Relaxed structures from a DFT study of the In vacancy at the In core of the 30° Shockley partial in InP (F-43m)

They can include metastable forms and reference structures, such as a clean host or a free molecule. Learned potentials proposed many of the starting structures, and made any amorphous part.

The defect in the dipole's cell (In287P288, charge -2, net moment 1 μB), relaxed in r2SCAN:
575
Lattice="22.3452 -20.4671 0.9988 21.172 20.4671 -0.9253 0 0 16.707" pbc="T T T"
P 13.005 9.793 -0.404
P 27.519 9.779 -0.252
In 15.431 10.642 -0.275
In 29.918 10.645 -0.338
P 15.459 13.202 -0.254
P 17.896 6.391 -0.225
P 25.151 6.376 -0.185
In 20.315 7.232 -0.186
In 27.562 7.221 -0.243
P 20.286 9.788 -0.206
In 22.701 10.636 -0.2
P 22.704 13.194 -0.165
In 25.113 14.049 -0.197
In 17.881 14.057 -0.175
P 22.822 2.971 -0.097
In 25.233 3.818 -0.115
P 17.948 16.612 -0.084
P 25.148 16.604 -0.114
In 20.373 17.473 -0.062
In 15.808 0.428 0.023
In 22.963 0.417 0.041
P 13.46 -0.452 0.07
P 27.96 -0.397 0.08
In 30.452 0.451 0.158
In 13.51 -3 0.276
In 28.031 -2.95 0.265
P 30.535 -7.22 0.397
P 32.986 -3.707 0.41
In 11.176 -6.523 0.483
In 32.944 -6.272 0.497
P 11.189 -4.014 0.497
P 8.743 -7.28 0.624
In 6.371 -2.97 0.75
In 35.439 -2.779 0.807
P 6.449 -0.416 0.931
In 4.101 0.452 0.998
P 42.931 -0.436 1.099
P 35.331 -0.262 1.105
In 40.525 0.415 1.162
P 4.407 2.999 1.244
In 6.864 3.815 1.314
P 6.923 6.381 1.422
In 35.811 3.875 1.48
P 35.969 6.434 1.54
In 9.361 7.203 1.61
P 33.579 2.751 1.695
P 11.882 2.913 1.715
In 31.168 7.273 1.708
P 31.136 9.824 1.734
In 11.793 10.683 1.664
P 9.901 -0.625 1.756
In 14.287 3.818 1.839
P 14.242 6.381 1.762
P 28.772 6.39 1.838
P 16.652 9.791 1.823
In 26.315 10.629 1.842
In 28.841 3.825 1.895
P 21.527 6.379 1.909
In 16.665 7.231 1.852
In 23.941 7.224 1.901
P 23.905 9.781 1.886
In 19.072 10.638 1.88
P 19.089 13.196 1.912
P 26.306 13.183 1.878
In 21.505 14.051 1.932
P 19.186 2.979 1.956
P 26.437 2.967 1.975
In 21.6 3.822 1.977
P 21.564 16.608 2.02
In 23.978 17.474 1.996
P 24.206 -0.435 2.124
In 12.183 0.378 2.117
In 19.344 0.427 2.129
In 26.619 0.409 2.094
In 21.928 -16.621 2.239
P 16.943 -0.423 2.166
P 19.527 -17.487 2.279
P 22.006 -14.059 2.328
In 24.422 -13.206 2.337
In 21.999 -6.386 2.336
P 21.939 -3.831 2.262
In 17.09 -2.976 2.289
In 24.356 -2.987 2.276
P 31.779 -0.244 2.252
In 17.192 -13.197 2.381
P 17.204 -10.637 2.415
P 24.451 -10.645 2.369
In 19.609 -9.789 2.368
In 26.872 -9.794 2.417
P 19.588 -7.232 2.35
P 26.874 -7.233 2.388
In 14.747 -6.391 2.435
P 14.695 -3.836 2.383
P 29.284 -3.803 2.369
In 31.681 -2.771 2.414
In 29.298 -6.359 2.462
In 9.95 -3.049 2.521
P 31.727 -10.686 2.561
In 12.376 -9.815 2.557
P 12.356 -7.266 2.599
P 34.156 -7.212 2.601
In 7.536 -6.429 2.721
In 36.582 -6.364 2.81
P 7.555 -3.886 2.794
P 36.63 -3.807 2.882
In 39.066 -2.974 2.998
In 7.878 0.396 2.96
P 2.962 -0.432 3.098
In 0.572 0.435 3.148
In 36.765 0.437 3.086
P 39.21 -0.416 3.193
P 8.115 2.94 3.406
P 37.081 2.983 3.514
In 32.406 3.88 3.609
In 34.763 7.254 3.635
In 10.574 3.722 3.735
P 10.583 6.311 3.725
P 32.356 6.436 3.784
In 12.998 7.216 3.831
P 13.004 9.791 3.772
In 29.931 10.653 3.831
In 27.562 7.235 3.922
P 27.526 9.792 3.923
In 15.426 10.652 3.897
P 15.446 13.217 3.912
In 30.148 0.398 4.038
P 15.527 2.97 3.965
P 30.028 2.98 3.986
In 17.951 3.818 4.029
In 25.226 3.82 4.049
P 17.888 6.377 3.953
P 25.155 6.379 3.988
In 20.309 7.224 3.992
P 20.286 9.783 3.97
In 22.701 10.634 3.977
P 22.712 13.193 4.011
In 17.871 14.057 3.995
In 25.123 14.052 3.979
P 22.82 2.972 4.074
P 17.931 16.616 4.082
P 25.178 16.612 4.064
In 20.354 17.475 4.111
P 20.591 -0.434 4.203
P 27.76 -0.448 4.234
In 15.664 0.42 4.226
In 22.989 0.419 4.196
P 23.125 -17.473 4.326
In 25.547 -16.614 4.335
In 20.721 -2.987 4.342
P 13.234 -0.435 4.338
In 18.298 -16.629 4.363
P 25.627 -14.054 4.43
In 20.79 -13.208 4.419
P 23.213 -7.24 4.432
In 18.375 -6.393 4.44
P 18.319 -3.838 4.367
P 25.577 -3.842 4.385
In 28.003 -2.991 4.416
P 18.385 -14.064 4.457
In 28.054 -13.212 4.498
P 20.813 -10.647 4.454
P 28.089 -10.648 4.517
In 15.995 -9.802 4.512
In 23.228 -9.798 4.452
P 15.974 -7.248 4.503
In 25.633 -6.397 4.462
In 13.473 -2.984 4.463
P 13.598 -10.665 4.612
In 30.517 -9.796 4.628
P 30.528 -7.225 4.573
P 32.962 -3.746 4.552
In 11.122 -6.37 4.672
In 32.947 -6.317 4.665
P 11.067 -3.792 4.698
P 8.736 -7.263 4.798
In 6.423 -3.002 4.919
In 35.403 -2.977 4.979
P 6.653 -0.441 5.071
In 4.238 0.431 5.161
P 35.694 -0.423 5.311
P 42.827 -0.43 5.264
In 40.419 0.435 5.296
P 4.43 2.988 5.415
In 6.873 3.825 5.476
In 35.956 3.878 5.626
P 6.926 6.388 5.593
In 33.485 0.658 5.683
P 35.963 6.431 5.72
P 33.524 3.147 5.82
In 9.362 7.206 5.782
In 11.794 10.675 5.842
P 11.836 2.887 5.914
P 14.229 6.359 5.944
In 31.152 7.264 5.873
P 31.133 9.815 5.905
In 14.27 3.791 6.027
In 28.815 3.836 6.042
P 28.757 6.394 6.013
In 16.655 7.22 6.026
P 16.646 9.783 5.992
In 26.314 10.621 6.02
P 19.196 2.977 6.13
P 21.531 6.377 6.085
In 23.944 7.22 6.076
P 23.905 9.777 6.063
In 19.068 10.633 6.053
P 19.087 13.193 6.079
P 26.3 13.176 6.06
In 21.503 14.049 6.101
P 26.419 2.973 6.15
In 21.609 3.821 6.155
P 21.56 16.608 6.182
In 23.972 17.479 6.158
P 16.983 -0.436 6.271
P 24.161 -0.444 6.313
P 31.331 -0.445 6.257
In 19.376 0.425 6.269
In 26.552 0.42 6.294
P 19.494 -17.479 6.447
In 21.906 -16.619 6.414
P 21.93 -3.838 6.445
In 17.106 -2.989 6.447
P 21.993 -14.058 6.503
In 24.409 -13.203 6.515
P 24.442 -10.644 6.546
In 19.606 -9.796 6.547
P 19.582 -7.239 6.533
In 21.994 -6.394 6.516
P 14.717 -3.862 6.52
P 29.249 -3.825 6.547
In 24.345 -2.995 6.455
In 12.096 0.392 6.521
In 17.193 -13.198 6.556
P 17.199 -10.641 6.597
In 26.866 -9.801 6.597
P 26.861 -7.241 6.566
In 14.76 -6.416 6.594
In 29.286 -6.386 6.643
In 31.689 -2.973 6.608
P 31.727 -10.685 6.736
In 12.377 -9.837 6.695
P 12.366 -7.291 6.697
P 34.157 -7.219 6.784
In 7.533 -6.453 6.907
In 9.931 -3.104 6.91
In 36.586 -6.382 6.999
P 7.529 -3.908 7.005
P 36.625 -3.817 7.091
In 39.071 -2.992 7.178
P 2.951 -0.424 7.206
In 0.557 0.438 7.262
In 7.662 0.44 7.26
P 39.243 -0.433 7.398
In 36.85 0.46 7.496
P 8.084 2.963 7.589
P 9.926 -0.629 7.734
P 37.073 3.008 7.732
In 34.765 7.269 7.828
In 10.56 3.739 7.936
P 10.573 6.321 7.903
In 32.342 3.91 7.965
P 32.351 6.458 7.959
In 12.995 7.215 8.01
P 13.004 9.789 7.951
In 29.919 10.63 8.007
P 15.56 2.975 8.139
P 17.898 6.39 8.127
In 27.557 7.22 8.112
P 20.285 9.786 8.145
P 27.517 9.777 8.103
In 15.43 10.64 8.072
P 15.457 13.204 8.089
P 29.983 2.999 8.154
In 17.974 3.835 8.202
In 25.228 3.818 8.241
P 25.149 6.374 8.171
In 20.318 7.229 8.168
In 22.7 10.631 8.154
P 22.698 13.189 8.187
In 17.883 14.049 8.17
In 25.107 14.038 8.157
P 25.128 16.593 8.238
In 30.132 0.456 8.322
P 22.821 2.969 8.258
P 17.949 16.607 8.253
In 20.373 17.474 8.285
P 13.526 -0.484 8.45
P 20.558 -0.431 8.392
P 27.754 -0.444 8.39
In 15.865 0.438 8.374
In 22.962 0.415 8.393
P 23.121 -17.473 8.489
In 25.546 -16.614 8.497
P 18.306 -3.835 8.549
In 20.711 -2.985 8.522
In 18.309 -16.622 8.552
P 18.381 -14.06 8.638
P 25.623 -14.055 8.599
In 20.789 -13.208 8.599
P 20.813 -10.648 8.633
In 23.226 -9.8 8.633
P 23.212 -7.242 8.611
In 18.367 -6.392 8.62
In 25.631 -6.398 8.642
P 25.572 -3.842 8.562
In 13.553 -3.039 8.631
In 27.994 -2.99 8.609
In 28.054 -13.22 8.674
P 28.087 -10.654 8.695
In 15.986 -9.801 8.693
P 15.962 -7.245 8.687
P 13.579 -10.642 8.791
In 30.515 -9.803 8.807
P 30.525 -7.231 8.753
In 11.182 -6.571 8.833
P 11.23 -4.055 8.842
P 32.973 -3.754 8.76
In 32.949 -6.332 8.852
P 8.743 -7.293 8.975
In 6.35 -3.008 9.1
In 35.416 -2.919 9.188
P 6.384 -0.445 9.26
In 4.047 0.467 9.349
P 42.909 -0.433 9.434
In 40.511 0.43 9.473
P 35.584 -0.378 9.564
P 4.401 3.004 9.596
In 6.858 3.828 9.669
P 6.918 6.388 9.778
In 35.913 3.883 9.858
P 35.966 6.435 9.905
P 9.977 -0.638 9.983
P 33.51 3.12 10.045
In 9.358 7.208 9.967
In 11.794 10.673 10.023
P 11.895 2.923 10.062
P 14.245 6.384 10.117
In 31.152 7.281 10.066
P 31.135 9.827 10.086
In 14.306 3.825 10.196
P 28.766 6.384 10.197
In 16.669 7.233 10.204
P 16.652 9.793 10.172
P 23.908 9.782 10.241
In 19.073 10.638 10.232
In 26.319 10.628 10.201
P 26.309 13.185 10.232
P 19.198 2.98 10.312
P 26.434 2.968 10.338
In 21.612 3.824 10.339
In 28.834 3.824 10.283
P 21.533 6.38 10.265
In 23.947 7.224 10.261
P 19.088 13.197 10.263
In 21.504 14.05 10.284
P 31.256 -0.45 10.414
P 21.559 16.608 10.37
In 23.971 17.473 10.351
P 16.984 -0.426 10.514
P 24.182 -0.44 10.492
In 12.258 0.405 10.455
In 19.38 0.429 10.489
In 26.583 0.414 10.486
P 19.509 -17.48 10.625
In 21.918 -16.619 10.589
P 21.932 -3.835 10.62
In 17.113 -2.981 10.642
In 24.347 -2.993 10.637
P 21.996 -14.06 10.681
In 17.196 -13.196 10.742
In 24.413 -13.21 10.693
P 24.44 -10.65 10.724
In 19.607 -9.794 10.724
P 19.584 -7.237 10.708
P 26.854 -7.247 10.744
In 21.995 -6.39 10.693
P 14.723 -3.855 10.74
P 29.23 -3.841 10.729
In 33.508 0.661 10.739
P 17.2 -10.639 10.773
In 26.863 -9.806 10.775
In 14.76 -6.41 10.788
In 29.278 -6.397 10.825
In 9.971 -3.104 10.828
In 31.65 -2.952 10.784
P 31.725 -10.684 10.917
In 12.383 -9.833 10.913
P 12.368 -7.285 10.95
P 34.161 -7.221 10.967
In 7.542 -6.437 11.074
P 7.564 -3.885 11.138
In 36.595 -6.393 11.172
In 7.825 0.421 11.19
P 36.653 -3.836 11.255
In 39.098 -3.004 11.355
P 2.947 -0.434 11.45
In 0.559 0.439 11.491
P 39.357 -0.456 11.558
In 36.965 0.38 11.646
P 8.14 2.93 11.738
P 37.091 2.96 11.903
In 34.78 7.262 12.022
In 10.603 3.731 12.099
P 10.584 6.317 12.075
P 13.005 9.792 12.132
In 32.396 3.978 12.19
P 32.351 6.509 12.155
In 13.001 7.218 12.189
In 29.933 10.654 12.192
P 15.541 2.977 12.319
P 17.893 6.384 12.306
P 25.162 6.377 12.349
In 20.313 7.23 12.346
In 27.57 7.23 12.295
P 20.288 9.789 12.323
P 27.53 9.789 12.28
In 15.43 10.645 12.253
In 22.704 10.64 12.331
P 15.452 13.205 12.275
In 25.127 14.058 12.334
P 22.834 2.973 12.438
P 30.049 2.966 12.353
In 17.962 3.826 12.382
In 25.242 3.817 12.43
P 22.714 13.2 12.364
In 17.877 14.048 12.355
P 17.943 16.603 12.448
P 25.186 16.619 12.411
In 20.361 17.47 12.471
P 13.291 -0.44 12.64
P 20.608 -0.427 12.578
P 27.758 -0.448 12.605
In 15.704 0.428 12.561
In 23.012 0.421 12.588
In 30.153 0.391 12.575
P 23.119 -17.47 12.674
In 18.307 -16.629 12.732
In 25.543 -16.613 12.691
P 18.324 -3.833 12.731
P 25.572 -3.841 12.744
In 20.726 -2.981 12.705
P 18.385 -14.063 12.818
P 25.625 -14.054 12.784
In 20.791 -13.208 12.778
P 20.812 -10.646 12.812
In 23.226 -9.797 12.811
P 23.21 -7.239 12.79
In 18.379 -6.389 12.799
In 25.63 -6.396 12.823
In 13.486 -2.991 12.805
In 27.997 -2.993 12.802
In 28.053 -13.211 12.859
P 28.09 -10.647 12.874
In 16.001 -9.797 12.875
P 15.978 -7.244 12.867
P 30.533 -7.221 12.931
P 32.988 -3.725 12.92
P 13.604 -10.658 12.975
In 30.519 -9.793 12.988
In 11.128 -6.371 13.011
In 32.954 -6.304 13.027
P 11.077 -3.794 13.018
P 8.74 -7.26 13.154
In 6.434 -2.993 13.271
In 35.462 -2.958 13.363
P 6.703 -0.433 13.367
In 4.268 0.427 13.491
P 42.88 -0.438 13.63
In 33.627 0.65 13.553
In 40.49 0.435 13.693
P 35.886 -0.471 13.794
P 4.439 2.985 13.761
In 6.887 3.805 13.829
P 6.933 6.374 13.94
In 35.963 3.866 14.041
P 35.982 6.429 14.092
In 9.366 7.204 14.14
In 11.791 10.687 14.199
P 11.859 2.902 14.252
P 33.569 3.111 14.251
P 14.238 6.369 14.297
In 31.157 7.278 14.277
P 31.135 9.829 14.271
In 14.278 3.801 14.381
P 21.532 6.382 14.439
P 28.771 6.378 14.375
In 16.66 7.228 14.381
In 23.946 7.225 14.433
P 16.65 9.789 14.35
P 23.907 9.782 14.416
In 19.072 10.638 14.41
In 26.317 10.629 14.375
P 19.091 13.196 14.441
P 26.305 13.183 14.413
P 19.197 2.982 14.486
P 26.455 2.968 14.521
In 21.609 3.825 14.511
In 28.866 3.811 14.451
In 21.507 14.053 14.458
P 21.571 16.611 14.542
In 23.986 17.483 14.515
P 16.974 -0.427 14.635
P 31.513 -0.36 14.647
In 19.368 0.429 14.632
P 24.22 -0.428 14.697
In 26.64 0.416 14.725
P 19.506 -17.474 14.811
In 21.913 -16.616 14.772
P 21.939 -3.827 14.806
In 17.095 -2.98 14.803
In 24.355 -2.982 14.822
In 12.04 0.369 14.75
P 22 -14.055 14.859
In 17.202 -13.191 14.923
In 24.414 -13.198 14.872
P 24.448 -10.638 14.9
In 19.612 -9.787 14.906
P 19.587 -7.229 14.892
P 26.872 -7.231 14.92
In 22 -6.384 14.876
P 14.703 -3.845 14.883
P 29.277 -3.804 14.904
P 17.206 -10.633 14.958
In 26.872 -9.792 14.954
In 14.754 -6.398 14.951
In 29.297 -6.363 15
In 31.712 -2.893 14.974
P 31.728 -10.685 15.092
In 12.376 -9.816 15.055
P 12.359 -7.269 15.054
P 34.153 -7.208 15.147
In 9.939 -3.051 15.22
In 7.536 -6.434 15.265
In 36.588 -6.387 15.363
P 7.542 -3.891 15.356
P 36.64 -3.842 15.469
In 39.074 -2.99 15.54
P 2.995 -0.423 15.555
In 0.595 0.435 15.633
In 7.73 0.414 15.592
P 39.331 -0.445 15.775
P 8.094 2.953 15.94
P 9.997 -0.613 15.953
In 36.924 0.395 15.99
P 37.105 2.983 16.119
In 34.763 7.287 16.188
In 10.568 3.724 16.281
P 10.578 6.314 16.255
P 32.372 6.431 16.328
In 12.994 7.218 16.362
P 15.553 2.975 16.493
P 30.066 2.986 16.537
In 32.47 3.86 16.456
In 17.962 3.836 16.555
P 23.133 -17.473 16.844
P 20.554 -0.425 16.751
In 18.307 -16.623 16.923
In 25.559 -16.618 16.852
P 18.298 -3.824 16.906
P 25.605 -3.819 16.916
In 20.706 -2.978 16.878
P 18.398 -14.058 16.996
P 25.633 -14.057 16.951
In 20.799 -13.202 16.956
In 28.064 -13.224 17.025
P 28.094 -10.655 17.046
P 20.824 -10.64 16.988
In 15.986 -9.786 17.05
In 23.236 -9.788 16.987
P 15.957 -7.229 17.044
P 23.228 -7.229 16.965
In 18.363 -6.381 16.975
In 25.648 -6.377 16.997
P 13.579 -10.622 17.145
In 30.519 -9.792 17.161
